First-principles data

## NbAg3P2Cl2 in Fmm2
r2SCAN+rVV10 results
calculated Eg: 0.00 eV

## Al2Ta in P6_422, using the TaRu2 cell parameters
DFT (PBEsol) results
calculated Eg: 0.00 eV

## ordered Ge0.9Sn0.1 in I-4, -0.8% (001) biaxial strain
r2SCAN meta-GGA results
lattice strain Δd/d0 of the (001) planes: 0.559 %

## Nb2MoAl12 in Cm
TM results
average DOS within approximately ±0.4 eV of the Fermi level: 0.451 states/eV per atom

## HgNiPt4 in P4/mmm
DFT-LDA results
elastic constant C33: 295.7 GPa
elastic constant C44: 59.90 GPa
maximum spin magnetic moment on a single atom: 0.600 Bohr magnetons
local orbital moment on the most magnetic species: 0.006 Bohr magnetons
isotropic Poisson ratio (VRH): 0.392
polycrystalline P-wave velocity: 4.097 km s⁻¹

## CsGeN in P4/nmm
r2SCAN meta-GGA results
formation energy per atom: 0.10 eV atom⁻¹

## Sb4AlN3As2 in Cm
r2SCAN meta-GGA results
mean first-shell distance at the Sb site: 2.290 angstrom

## V4O5 in I4/m
PET-OMat-S (machine-learned potential) results
mean atomic volume: 11.1 A^3/atom